DFT results

According to DFT-HSE06, a near-interface oxygen vacancy in the a-HfO2/a-In2O3 stack with 2 Al substituted for 2 Hf next to the vacancy (5.4 Å into the amorphous HfO2 from interface 1) (remark: one site in one model; a nearby site is lower; a lower state of another sort isn't counted; a lower structure may be missing; includes a wider rearrangement of the stack; a hybrid's energy for a metal is a doubtful reference; not checked against measurements) has a passivation reaction energy (negative if exothermic) exchanging atoms with fcc Al and hcp Hf (Fermi level at mid-gap of amorphous In2O3) of 5.82 eV.

At the DFT-r2SCAN level, a near-interface oxygen vacancy in the a-HfO2/a-In3GaZn2O8 stack with 2 Al substituted for 2 Hf next to the vacancy (0.1 Å into the amorphous HfO2 from interface 1) (remark: one site in one model; a lower structure may be missing; a nearby site is lower; a lower state of another sort isn't counted; includes a wider rearrangement of the stack; not checked against measurements) shows a passivation reaction energy (negative if exothermic) exchanging atoms with fcc Al and hcp Hf (Fermi level at mid-gap of amorphous In3GaZn2O8) of 6.39 eV.